| compound | symmetry | functional | theoretical smallest direct gap [eV] |
|---|---|---|---|
| In₃Lu₃Se₂S₄ | P1, triclinic | LDA | 0.833 |